Simulation summary

Crystal & System & Theory & Remark & Result \\
\hline
amorphous In-Ga-Zn-O (In:Ga:Zn = 3:2:1) & O atom (bonded to 2 In, 1 Ga and 1 Zn; to 1 In, 1 Ga and 1 Zn without the defect; 2.70 Å from the defect) at interstitial H (charge -1; as H on metal; nearest metals In at 1.7 Å, In at 2.0 Å, Ga at 2.6 Å, Ga at 2.7 Å and Ga at 3.5 Å) & HSE06 on r2SCAN geometries & such values missed their lab check; a learned potential made the glass; usually not the lowest form at this charge & quadrupole coupling C_Q of ¹⁷O -4.18 MHz \\
amorphous Si$_{3}$N$_{4}$ surface with 4.3 NH$_{2}$ nm⁻² and 4.3 NH nm⁻² & reaction Ru(tmm)(CO)3 → Ru(tmm)(CO)2* + CO (Ru(tmm)(CO)3 = tricarbonyl(trimethylenemethane)ruthenium) at a full inhibitor layer of HCOOH (bound by HCOOH + NH2* → CHO2* + NH3; 4.3 per nm²), less one molecule per cell,, 1.16 nm² cell & HSE06-D3(BJ)//r2SCAN+rVV10 & not checked against measurements; its edge-sharing tetrahedra may be unusually reactive; one patch of a glass that a learned potential made; the slab has a lower form & reaction energy (from the separated reactants to the adsorbed products) 0.47 eV \\